Relaxed structures from a DFT study of the etch step (*O)3SiF + HF(g) + HF(g) → (*O)2SiF2 + *OH + HF(g) (HF breaking the Si-O back bond, with a second HF as the proton's relay) on α-cristobalite SiO2(101) with 4.9 NH2 per nm²

They can include metastable forms, forms that only their symmetry keeps from distorting, and reference structures, such as a clean host or a free molecule. Many lattices were held, and may come from another functional. Learned potentials proposed many of the starting structures, and made any amorphous part.

A slab (3 F, 24 H, 7 N, 56 O and 32 Si atoms), relaxed in r2SCAN+rVV10 with the first 40 atoms held:
122
Lattice="12.8567 0 0 -2.0524 12.6918 0 0 0 25" pbc="T T F"
H 7.08 2.814 6
H 3.353 5.987 6
H -0.375 9.16 6
H 8.755 12.333 6
H 1.73 0.184 6.474
H 10.859 3.357 6.474
H 7.132 6.53 6.474
H 3.405 9.703 6.474
O 5.86 1.102 7.332
O 2.133 4.275 7.332
O 11.262 7.448 7.332
O 7.535 10.621 7.332
Si 6.589 2.542 7.355
Si 2.862 5.715 7.355
Si -0.866 8.888 7.355
Si 8.264 12.061 7.355
Si 2.254 0.295 7.843
O 9.267 0.518 7.774
Si 11.383 3.467 7.843
O 5.539 3.691 7.774
Si 7.656 6.64 7.843
O 1.812 6.864 7.774
Si 3.929 9.813 7.843
O 10.941 10.037 7.774
O 0 2.816 7.898
O 9.129 5.989 7.898
O 5.402 9.162 7.898
O 1.675 12.335 7.898
Si 5.232 0.017 8.345
O 2.383 1.84 8.29
Si 1.505 3.19 8.345
O 11.512 5.013 8.29
Si 10.634 6.363 8.345
O 7.785 8.186 8.29
Si 6.907 9.536 8.345
O 4.058 11.358 8.29
O 7.806 2.577 8.414
O 4.078 5.75 8.414
O 0.351 8.923 8.414
O 9.481 12.096 8.414
Si 9.104 1.721 8.844
Si 1.648 8.066 8.848
Si 10.778 11.238 8.85
O 10.409 2.672 8.868
Si 5.377 4.893 8.852
O 6.683 5.847 8.868
O 2.956 9.017 8.866
O -0.773 12.192 8.868
O 5.28 0.633 9.836
O 1.515 3.82 9.835
O 10.705 6.999 9.823
O 6.938 10.157 9.84
O 8.889 1.137 10.335
O 1.424 7.482 10.331
O 10.554 10.663 10.343
O 5.187 4.322 10.353
Si 4.682 0.379 11.312
O 0.208 2.101 11.316
Si 0.955 3.538 11.321
O 9.394 5.245 11.262
Si 10.119 6.688 11.284
O 5.591 8.461 11.32
Si 6.359 9.876 11.316
O 1.88 11.646 11.34
O 9.039 7.844 11.636
O 3.667 1.578 11.667
O 5.335 11.05 11.738
Si 9.503 1.3 11.821
O -0.093 4.683 11.767
Si 2.015 7.64 11.829
Si -1.676 10.79 11.832
O 10.965 0.629 11.9
Si 5.754 4.475 11.862
O 3.49 6.978 11.885
O -0.211 10.139 11.87
O 7.238 3.846 11.98
O 9.627 2.846 12.27
O 5.856 6.02 12.331
O 2.149 9.183 12.28
O -1.585 12.33 12.318
O 5.897 0.423 12.393
Si 12.477 1.015 12.364
O 2.167 3.571 12.388
Si 8.765 4.22 12.351
O 11.282 6.758 12.397
Si 4.981 7.384 12.372
O 7.574 9.891 12.396
Si 1.282 10.554 12.393
Si 8.893 9.024 12.719
O 8.511 0.521 12.838
Si 3.47 2.711 12.819
Si -0.272 5.89 12.842
O 1.045 6.825 12.824
O 10.181 9.975 12.83
Si 5.157 12.271 12.774
O 4.783 3.664 12.868
N -0.237 1.664 13.938
N 8.831 4.979 13.887
N 5.116 8.051 13.935
N 1.385 11.202 13.941
H 12.162 2.555 14.103
H 8.336 7.251 14.111
H 4.712 8.972 14.076
H 1.313 12.202 14.087
F 4.978 11.668 14.225
N 3.22 2.02 14.344
H 9.77 5.08 14.27
N 8.702 8.199 14.271
N -0.634 5.266 14.388
H 8.236 4.574 14.6
H 12.423 1.038 14.709
H 2.266 1.901 14.659
H 4.846 7.46 14.711
H 0.992 10.671 14.708
H 0.122 4.785 14.862
H 9.784 7.972 14.878
H 8.05 8.665 14.898
H 11.838 5.972 15.015
H 3.874 2.14 15.1
F -0.052 8.936 15.121
H -0.887 8.468 15.252
F 10.75 7.658 15.447

A slab (1 F, 22 H, 7 N, 56 O and 32 Si atoms), relaxed in r2SCAN+rVV10 with the first 40 atoms held:
118
Lattice="12.8567 0 0 -2.0524 12.6918 0 0 0 25" pbc="T T F"
H 7.08 2.814 6
H 3.353 5.987 6
H -0.375 9.16 6
H 8.755 12.333 6
H 1.73 0.184 6.474
H 10.859 3.357 6.474
H 7.132 6.53 6.474
H 3.405 9.703 6.474
O 5.86 1.102 7.332
O 2.133 4.275 7.332
O 11.262 7.448 7.332
O 7.535 10.621 7.332
Si 6.589 2.542 7.355
Si 2.862 5.715 7.355
Si -0.866 8.888 7.355
Si 8.264 12.061 7.355
Si 2.254 0.295 7.843
O 9.267 0.518 7.774
Si 11.383 3.467 7.843
O 5.539 3.691 7.774
Si 7.656 6.64 7.843
O 1.812 6.864 7.774
Si 3.929 9.813 7.843
O 10.941 10.037 7.774
O 0 2.816 7.898
O 9.129 5.989 7.898
O 5.402 9.162 7.898
O 1.675 12.335 7.898
Si 5.232 0.017 8.345
O 2.383 1.84 8.29
Si 1.505 3.19 8.345
O 11.512 5.013 8.29
Si 10.634 6.363 8.345
O 7.785 8.186 8.29
Si 6.907 9.536 8.345
O 4.058 11.358 8.29
O 7.806 2.577 8.414
O 4.078 5.75 8.414
O 0.351 8.923 8.414
O 9.481 12.096 8.414
Si 9.103 1.72 8.842
Si 1.647 8.067 8.845
Si 10.778 11.238 8.85
O 10.409 2.671 8.868
Si 5.377 4.892 8.854
O 6.683 5.846 8.868
O 2.955 9.018 8.868
O -0.773 12.192 8.867
O 5.287 0.639 9.833
O 1.532 3.819 9.834
O 10.69 6.995 9.828
O 6.936 10.162 9.835
O 8.882 1.124 10.326
O 1.414 7.488 10.33
O 10.562 10.663 10.34
O 5.191 4.322 10.358
Si 4.69 0.375 11.306
O 0.212 2.102 11.31
Si 0.971 3.529 11.315
O 9.402 5.264 11.3
Si 10.113 6.717 11.305
O 5.632 8.462 11.339
Si 6.4 9.882 11.329
O 1.875 11.646 11.315
O 3.666 1.565 11.668
O 9.062 7.873 11.687
O 5.343 11.042 11.741
Si 9.506 1.292 11.806
O -0.068 4.685 11.751
O 3.509 6.994 11.844
Si 2.033 7.643 11.814
Si -1.695 10.789 11.838
O 10.968 0.619 11.879
Si 5.76 4.471 11.867
O -0.218 10.142 11.887
O 7.245 3.845 11.984
O 9.645 2.842 12.232
Si 12.474 1.01 12.349
O 2.147 9.185 12.286
O -1.569 12.339 12.306
O 5.897 0.406 12.393
O 2.175 3.563 12.391
Si 8.776 4.21 12.358
O 5.844 6.01 12.35
O 11.313 6.766 12.391
Si 4.995 7.389 12.374
O 7.615 9.945 12.386
Si 1.282 10.557 12.363
O 8.511 0.53 12.834
Si 3.479 2.698 12.817
Si -0.249 5.894 12.811
O 1.068 6.836 12.833
Si 8.886 9.021 12.823
O 10.18 10.004 12.848
Si 5.168 12.264 12.771
O 4.793 3.644 12.871
N -0.261 1.669 13.926
N 8.86 4.891 13.923
N 5.065 8.044 13.938
N 1.415 11.217 13.914
H 12.12 2.555 14.066
H 4.7 8.975 14.095
H 1.298 12.213 14.061
F 4.986 11.677 14.231
N 3.213 1.996 14.339
H 9.8 4.962 14.304
H 8.48 7.266 14.268
N 8.69 8.259 14.322
N -0.585 5.241 14.363
H 2.252 1.896 14.642
H 8.246 4.492 14.622
H 12.353 1.045 14.686
H 4.866 7.451 14.73
H 1.143 10.691 14.729
H 0.172 4.719 14.79
H -0.918 5.922 15.036
H 8.094 8.697 15.01
H 3.853 2.134 15.104

A slab (3 F, 24 H, 7 N, 56 O and 32 Si atoms), relaxed in r2SCAN+rVV10 with the first 40 atoms held:
122
Lattice="12.8567 0 0 -2.0524 12.6918 0 0 0 25" pbc="T T F"
H 7.08 2.814 6
H 3.353 5.987 6
H -0.375 9.16 6
H 8.755 12.333 6
H 1.73 0.184 6.474
H 10.859 3.357 6.474
H 7.132 6.53 6.474
H 3.405 9.703 6.474
O 5.86 1.102 7.332
O 2.133 4.275 7.332
O 11.262 7.448 7.332
O 7.535 10.621 7.332
Si 6.589 2.542 7.355
Si 2.862 5.715 7.355
Si -0.866 8.888 7.355
Si 8.264 12.061 7.355
Si 2.254 0.295 7.843
O 9.267 0.518 7.774
Si 11.383 3.467 7.843
O 5.539 3.691 7.774
Si 7.656 6.64 7.843
O 1.812 6.864 7.774
Si 3.929 9.813 7.843
O 10.941 10.037 7.774
O 0 2.816 7.898
O 9.129 5.989 7.898
O 5.402 9.162 7.898
O 1.675 12.335 7.898
Si 5.232 0.017 8.345
O 2.383 1.84 8.29
Si 1.505 3.19 8.345
O 11.512 5.013 8.29
Si 10.634 6.363 8.345
O 7.785 8.186 8.29
Si 6.907 9.536 8.345
O 4.058 11.358 8.29
O 7.806 2.577 8.414
O 4.078 5.75 8.414
O 0.351 8.923 8.414
O 9.481 12.096 8.414
Si 9.104 1.717 8.841
Si 10.779 11.24 8.848
O 10.404 2.676 8.867
Si 5.378 4.891 8.854
O 6.68 5.851 8.865
Si 1.653 8.065 8.857
O 2.956 9.023 8.867
O -0.772 12.191 8.868
O 5.284 0.651 9.828
O 1.546 3.837 9.819
O 10.612 6.996 9.84
O 6.908 10.214 9.804
O 8.915 1.068 10.307
O 5.198 4.312 10.35
O 1.485 7.503 10.364
O 10.574 10.672 10.351
Si 4.672 0.433 11.302
O 0.162 2.195 11.314
Si 0.954 3.607 11.299
O 5.635 8.506 11.327
Si 6.336 9.954 11.278
O 1.855 11.703 11.329
O 9.298 5.363 11.435
Si 10.097 6.756 11.35
O 3.657 1.636 11.636
O -0.064 4.809 11.649
O 5.275 11.095 11.701
Si 9.524 1.276 11.789
O 9.064 7.939 11.798
Si -1.651 10.876 11.83
O 10.988 0.613 11.937
Si 5.792 4.469 11.851
Si 2.061 7.681 11.871
O -0.202 10.191 11.92
O 7.258 3.807 11.964
O 3.55 7.067 12.001
O 9.657 2.836 12.136
O 5.931 6.03 12.261
O 2.157 9.234 12.313
O 7.601 10.09 12.282
O -1.526 12.425 12.257
O 5.881 0.477 12.39
Si 12.489 1.086 12.366
O 2.159 3.626 12.374
Si 8.784 4.173 12.41
O 11.334 6.825 12.378
Si 5.088 7.402 12.393
Si 1.302 10.611 12.396
Si 8.876 9.225 12.735
O 8.509 0.537 12.818
Si 3.466 2.762 12.8
Si -0.234 5.931 12.816
Si 5.136 12.312 12.752
O 4.779 3.711 12.861
O 1.082 6.877 12.879
O 10.197 10.122 12.874
N -0.188 1.737 13.927
N 1.442 11.271 13.937
N 9.055 4.57 14.024
N 5.399 8.019 13.957
H -0.355 2.731 14.069
H 1.346 12.265 14.115
F 4.967 11.691 14.198
N 3.223 2.018 14.309
N -0.49 5.191 14.325
H 7.375 8.523 14.335
H 4.866 8.824 14.267
H 8.944 5.487 14.45
N 8.393 8.742 14.378
H 2.253 1.914 14.588
H 11.389 5.039 14.562
H 12.351 1.209 14.727
H 8.878 3.856 14.718
H 5.521 7.36 14.723
H 1.408 10.721 14.779
H 8.851 7.835 14.931
H 8.483 9.531 15.017
H 3.802 2.295 15.088
H 0.01 5.554 15.124
F 9.104 6.812 15.663
H 7.739 6.619 16.028
F 6.763 6.586 16.146
